First-principles data

At the r2SCAN+U+rVV10 level, Na2SrMnI6 in R3 shows a nearest neighbours (Mn–I) of 2.92 Å, a nearest neighbours (Na–I) of 3.09 Å and a nearest neighbours (Sr–I) of 3.23 Å. According to r2SCAN+rVV10, Ga2Te2Se in Imm2, No. 44 has an electron mass (along b) of 0.24 m_e, an electron mass (along a) of 0.27 m_e and an electron mass (along c) of 0.84 m_e. According to r2SCAN+U, Na3LiMn2O6 in C2/m, No. 12 has an electron mass (along b) of 1.6 m_e, an electron mass (at 10° from [101]) of 2.0 m_e and an electron mass (at 16° from [10−1]) of 3.9 m_e. According to r2SCAN meta-GGA, LiMgHgF6 in C2/c, No. 15 has a net moment of 0.00 μB per atom. At the r2SCAN meta-GGA level, YPd15Bi4 in P4/mmm, No. 123 shows a colour CIELAB (L*) of 83, a colour CIELAB (a*) of 1, a colour CIELAB (b*) of 2 and a colour CIELAB (C*) of 2. At the r2SCAN+U level, Na3Co(CO3)2Cl in Fd-3, No. 203 shows a quadrupole coupling size (O) of 8.04 MHz, a highest NQR line (O) of 2.14 MHz, a field gradient Vzz (Cl) of 1.38 ×10²¹ V/m², a field gradient's asymmetry (Cl) of 0.00, a quadrupole coupling size (Cl) of 2.73 MHz and a highest NQR line (Cl) of 1.37 MHz. At the r2SCAN meta-GGA level, Ca2LaZn6 in P6/mmm, No. 191 shows an energy of formation of -0.32 eV per atom. According to r2SCAN meta-GGA, Cu in Im-3m, No. 229 has an energy of formation of 0.04 eV per atom. According to r2SCAN+U+rVV10, (NH3OH)2TiF6·2H2O in P2_1/c, No. 14 has an elastic constant (C44) of 11.0 GPa, an elastic constant (C55) of 8.3 GPa, an elastic constant (C66) of 13.1 GPa, an elastic constant (C15) of -7.2 GPa, an elastic constant (C25) of -2.7 GPa and an elastic constant (C35) of -6.3 GPa. At the r2SCAN meta-GGA level, BaAg2Ge2 in I4/mmm, No. 139 shows a states at the Fermi level of 0.35 per eV per atom. At the r2SCAN+rVV10 shifted to the HSE06 gap level, Cs2CN2 in Immm, No. 71 shows an onset of direct absorption at 1 per μm of 4.18 eV, a theoretical onset above band gap of 0.77 eV, an onset of direct absorption at 10 per μm of 4.45 eV, a direct absorption at 589 nm of 0.00 per μm and an efficiency of an ideal solar cell 0.5 μm thick by direct absorption of 0.1 %. According to r2SCAN meta-GGA, ordered In1.5Ga0.5O3 in Cmc2_1, No. 36 has a gap slope with pressure of 24.8 meV/GPa, a theoretical gap slope with log volume of -3.11 eV, a theoretical least direct gap slope with log volume of -3.11 eV and a hydrostatic bulk modulus of 126 GPa. At the r2SCAN meta-GGA level, Sc2TiPt3 in Immm, No. 71 shows an interband ε2 (0.5 eV) of 42, an interband ε2 (0.75 eV) of 38, an interband ε2 (1 eV) of 31, an interband ε2 (1.25 eV) of 31, an interband ε2 (1.5 eV) of 23 and an interband ε2 (2 eV) of 19. At the r2SCAN meta-GGA level, ZrCo2Pt in P4/mmm, No. 123 shows a states at the Fermi level of 0.53 per eV per atom. At the HSE06 hybrid DFT level, CuMgO2 in Cmme, No. 67 shows a theoretical band gap of 3.03 eV. At the r2SCAN meta-GGA level, Hf3Ti2Sb3 in P6_3/mcm, No. 193 shows a reflectance (450 nm) of 46 %, a reflectance (550 nm) of 50 %, a reflectance (633 nm) of 49 % and a reflectance (650 nm) of 49 %. According to HSE06 hybrid DFT, AgFeBrCl3 in P1 has a sizes of the largest moments within atomic spheres (Fe) of 3.91 μB, a sizes of the largest moments within atomic spheres (Cl) of 0.14 μB and a sizes of the largest moments within atomic spheres (Br) of 0.14 μB. At the r2SCAN+rVV10 level, Pt2Bi2Te in P21/m shows a plasma frequency of 3.49 eV, a rms Fermi velocity of 5.11 ×10⁵ m/s, a resistivity times mean free path of 22.6 ×10⁻¹⁶ Ω m², a lowest plasma frequency of 2.59 eV, a highest plasma frequency of 4.55 eV and a resistivity times mean free path along best axis of 13.6 ×10⁻¹⁶ Ω m². At the r2SCAN meta-GGA level, RuRhPt in Pmmn, No. 59 shows an interband ε2 (0.5 eV) of 292, an interband ε2 (0.75 eV) of 137, an interband ε2 (1 eV) of 88, an interband ε2 (1.25 eV) of 69, an interband ε2 (1.5 eV) of 56 and an interband ε2 (2 eV) of 35. According to r2SCAN+rVV10, Sr4SnAt4 in C2/m, No. 12 has a volume of 44.1 Å³ per atom. At the r2SCAN+U level, Ce(OH)2Cl in P2_1/m, No. 11 shows an elastic constant (C11) of 77.6 GPa, an elastic constant (C12) of 38.9 GPa, an elastic constant (C13) of 25.0 GPa, an elastic constant (C22) of 129 GPa, an elastic constant (C23) of 46.9 GPa and an elastic constant (C33) of 91.8 GPa. According to r2SCAN+rVV10, K2UPuS4 in P2/m has an energy of formation of -1.88 eV per atom. At the r2SCAN meta-GGA level, Rh2InGa2 in P4/mbm shows a field gradient Vzz (Rh) of 2.50 ×10²¹ V/m², a field gradient's asymmetry (Rh) of 0.42, a field gradient Vzz (In) of 24.5 ×10²¹ V/m², a field gradient's asymmetry (In) of 0.00, a quadrupole coupling size (In) of 457 MHz and a highest NQR line (In) of 76.1 MHz. According to r2SCAN meta-GGA, Ba3Pt2Zn2 in Immm, No. 71 has a resistivity times mean free path along worst axis of 32.2 ×10⁻¹⁶ Ω m². According to r2SCAN meta-GGA, the 193Ir Mössbauer parameters of CoIr3 in Pmm2, No. 25 has a mean isomer shift against Ir metal of 0.30 mm/s. According to r2SCAN meta-GGA, La2Ru2Al3 in C2/m, No. 12 has a volume of 20.8 Å³ per atom. At the HSE06 hybrid DFT level, Rb6H2ICl3 in C2/m, No. 12 shows a theoretical least direct gap of 4.49 eV, a theoretical band gap with spin-orbit coupling of 4.41 eV and a theoretical least direct gap with spin-orbit coupling of 4.48 eV. At the r2SCAN meta-GGA level, Mg8Rh2Pt in C2/m, No. 12 shows a reflectance (450 nm) of 56 %, a reflectance (550 nm) of 56 %, a reflectance (633 nm) of 60 % and a reflectance (650 nm) of 61 %. At the r2SCAN meta-GGA level, Na2DyTmS4 in P2/m, No. 10 shows a hole mass (along a) of 0.71 m_e, a hole mass (along b) of 0.71 m_e and a hole mass (normal to the ab plane) of 3.3 m_e. According to r2SCAN meta-GGA, Sr2Cu3ZnGa4 in P-4m2 has an interband ε2 (3 eV) of 5.2 and an interband ε2 (5 eV) of 5.8. At the r2SCAN meta-GGA level, CsRbCd2F6 in P4/mmm shows a theoretical band gap of 4.06 eV. According to r2SCAN+rVV10, C8H8Cl2CoN2S2 in C2/c has a gap slope with pressure of -73.3 meV/GPa, a theoretical gap slope with log volume of 0.89 eV, a theoretical least direct gap slope with log volume of 1.09 eV, a log moment slope with log volume of 0.00 and a hydrostatic bulk modulus of 12.2 GPa.